Computed values

Compound; Symmetry; Case; Method; Remark; Result; observed
TlIrNbLi; F-43m, No. 216; -; PBEsol; -; electron band mass 0.36 m_0; -
TaSe₂; R-3m, No. 166; +3% biaxial (0001) strain at constant perpendicular cell length; r²SCAN+D3(BJ); -; lowest zone-center optical phonon frequency (negative if imaginary) 142.0 1/cm; -
Al₂MoTi₂; C2/m, No. 12; -; HSE06; -; calculated band gap 0.00 eV; -
SnLi₂MgTe₄; I-4, No. 82; at a pressure of 2 GPa; PET-OMAD-S (machine-learned potential); without LO-TO splitting; maximum zone-center phonon frequency (no LO-TO splitting) 378 1/cm; -
beta-Be₃N₂; -; -1.2% (0001) biaxial strain; HSE06; without LO-TO splitting; maximum zone-center phonon frequency (no LO-TO splitting) 1128 1/cm; -
α-cristobalite-like CO₂; P4₁2₁2, No. 92; -; r2SCAN; -; "Voigt–Reuss–Hill shear modulus 146.4 GPa; polycrystalline Young's modulus (Hill) 327.3 GPa; second-order elastic constant C11 369.1 GPa; second-order elastic constant C12 27.57 GPa; second-order elastic constant C13 69.27 GPa; second-order elastic constant C33 230.6 GPa"; CO2 (solid, Pa-3): Young's modulus 13.12 GPa (80 K)
LuYO4; Cm; -; BLYP; -; mean atomic volume 13.2 Å^3/atom; -
Be₂PN₃; Cmc2₁, No. 36; at a pressure of 10 GPa; MACE-MPA-0 (machine-learned potential); -; mean atomic volume 7.6 Å^3/atom; -
SnCuAg₂S₄; Fmm2, No. 42; -; PBEsol; -; "average DOS within approximately ±0.4 eV of the Fermi level 0.484 states/eV per atom; Voigt–Reuss–Hill shear modulus 17.63 GPa; polycrystalline Young's modulus (Hill) 48.87 GPa; highest zone-center phonon frequency of the computed cell 318.2 1/cm; Hill-averaged Poisson ratio 0.386; polycrystalline longitudinal sound velocity 4.314 km/s"; -
NiIrW₂; Pmm2, No. 25; -; PBEsol; -; enthalpy of formation -0.14 eV atom⁻¹; -
ordered Sn₀.₂₅Ge₀.₃₇₅Si₀.₃₇₅; Cm, No. 8; -; LDA; -; mixing enthalpy with respect to Cm Ge₅Si₃ and Cm Sn₅Si₃ 16.48 meV per atom; -
PbMnTi; P6₃/mmc, No. 194; -; PBEsol; doubtful; "second-order elastic constant C44 39.18 GPa; maximum local spin moment 2.993 μ_B"; -